Crystal & Symmetry & Method & Lowest optical vibration at Γ [cm⁻¹] \\
\hline
monoclinic Na$_{2}$CuZrO$_{4}$ & C2/m & r2SCAN+U & 131 \\
monoclinic La$_{2}$Gd$_{2}$Cu$_{2}$TiO$_{10}$ & P2$_{1}$/c & r2SCAN+U & 43 \\